Computed values

Calculations on a neutral Ag-site vacancy (site 2 of 2) in LiAg$_{3}$Br$_{4}$ (space group I$\bar{4}$2m, tetragonal) (32-atom cell, from the pure elements) with DFT-PBEsol yield a ΔE$_{f}$ of 0.8 eV.

Calculations on HfGeO$_{4}$ (space group I4$_{1}$/amd, tetragonal) with MACE-MPA-0+D3(BJ) (machine-learned potential) yield a Voigt–Reuss–Hill shear modulus of 79.51 GPa, an E$_{Hill}$ of 211.8 GPa, a C11 of 363.2 GPa, a C12 of 85.93 GPa, a C13 of 142.3 GPa and a C33 of 443.9 GPa.

With DFT-PBEsol, we obtain for CoPdPt$_{2}$Cu$_{10}$ (space group Pm, monoclinic) an enthalpy of formation of 0.0 eV/atom.

With DFT-r2SCAN, we obtain for a neutral Ni-site vacancy (next to 3 Fe, 5 Ni and 4 Pt) in Fe$_{2}$Pt$_{4}$Ni$_{5}$ (space group C2/m, monoclinic) (33-atom cell) a density of states within about 0.4 eV of the Fermi energy of 0.792 states/eV per atom, a spin polarization around the Fermi energy of -54.03 %, a net spin magnetisation per cell of 33.84 μB and a maximum local spin moment of 3.357 μB.

Calculations on Co3Ga2Al2 (space group R-3m) with HISS yield a density of states within about 0.2 eV of the Fermi energy of 0.477 states/eV per atom.

With r2SCAN+rVV10, we obtain for an In-on-Se substitution in PdSe$_{2}$O$_{5}$ (space group C2/c, monoclinic) (1 in 8) an a-axis length of 11.68 Å, a cell length b of 5.559 Å, a lattice parameter c of 7.028 Å, an average nearest-neighbor distance at the 3-coordinate dopant site of 2.126 Å and an atomic volume change ΔΩ/Ω$_{0}$ of -5.665 %.

With DFT-r2SCAN, we obtain for a Ta-on-Ca substitution in Ca$_{2}$Zn$_{7}$Al (space group P$\bar{4}$m2, tetragonal) (1 in 8) a ΔE$_{sub}$ of 2.6 eV.

With MS1, we obtain for a neutral C-site vacancy (next to 6 Nb) in Nb$_{3}$CrAl$_{2}$C$_{2}$ (space group P3m1, trigonal) (32-atom cell, from the pure elements) (remark: doubtful: it includes the strain energy of another functional's geometry) a ΔE$_{f}$ of 2.1 eV.

Calculations on a (11$\bar{2}$0)-oriented surface of Nb$_{3}$TiC$_{2}$Ge$_{2}$ (space group P3m1, trigonal) (6.3 Å film) with SevenNet-l3i5 (machine-learned potential) yield a surface energy per unit area of 2.0 J m⁻².

With rVV10, we obtain for an isolated sheet of VSn$_{3}$SSe$_{7}$ (space group Pm, monoclinic) (2 layers) an energy of cleavage of 0.4 J m⁻².

With HSEsol, we obtain for the (100) surface of Cd4HgS3Se2 (space group Imm2) (8.4 Å film) a calculated direct band gap of 2.136 eV.

Calculations on a vanadium-on-Zr substitution in Co$_{2}$ZrSi$_{2}$ (space group I4/mmm, tetragonal) (1 in 5) with optPBE-vdW yield a density of states within about 0.4 eV of the Fermi energy of 0.638 states/eV per atom, a spin polarization around the Fermi energy of 5.36 %, a net spin magnetisation per cell of 1.321 μB and a maximum local spin moment of 1.292 μB.